compound  symmetry  system  method  remark  net moment [μB per atom]
FePt3Ni4(010) slab  Immm, #71  5.6 Å film  GGA-PBEsol  -  0.86
PtFeO2  -  (11-20)-cut slab, about 8 Å thick (on the ordered crystal's own axes), with Cr for the outermost Fe  BEEF-vdW  -  0.36
CoIrAl2O8  Immm, #71  -  LDA  -  0.04
TaTi2O6  P42/mnm, #136  -  GGA-PBEsol  -  0.09
Fe8Al2Si(100) slab  C2/m, #12  10.0 Å film  GGA-PBEsol  -  1.47
Ca2FeMoO6  P21/c  (010) surface, 8.3 Å film  GGA-PBEsol  -  0.40
Fe4Pt2Pd2Ni  -  (100)-cut slab, about 11 Å thick (on the ordered crystal's own axes), with Ag for the outermost Pd  rMS-RPBEl  -  1.57
alpha-NaCoO2(11-20) slab  -  5.8 Å film  r²SCAN  doubtful: the run may have ended in a false, metastable or unconverged electronic or spin state  1.00
CeAu4Zn2  I4/mmm, #139  -  GGA-PBEsol  -  0.08
NdRhSi3(100) slab  I4mm, #107  4.2 Å film  mBEEF  -  0.71
WCo4Rh4  Cm, #8  -  r²SCAN  -  0.99
Ti2MnPd3Cd2  Fmmm, #69  -  GGA-PBEsol  doubtful  0.10